Simulation summary

amorphous phase of InGaZnO4 (3 K/ps quench), Zn atom (bonded to 4 O; 3.26 Å from the defect) at an O vacancy holding one H (charge -1; as H on metal; the missing O was bonded to 2 Ga and 1 Zn; nearest metals Ga at 1.6 Å, Zn at 1.7 Å, Ga at 2.1 Å, Ga at 3.1 Å and Zn at 3.5 Å) by LAK on r2SCAN geometries (remark: such values missed their lab check; a learned potential made the glass; it may ionize in a larger cell; metals trap two of the electrons, and in HSE06 such forms are almost never as stable as charge +1) => quadrupole coupling C_Q of ⁶⁷Zn -19.5 MHz